First-principles data

| Crystal | Space group | Case | Functional | Result |
|---|---|---|---|---|
| KLaSn2O6 | P4/mmm | -1.2% uniaxial strain along [100] | PBEsol+D3(BJ) | calculated minimum direct energy gap 2.127 eV |
| C1 Ca1 Ru1 | P4/nmm | external pressure of 1.5 GPa | LDA | DOS near EF (about ±0.2 eV) 0.442 states/eV per atom |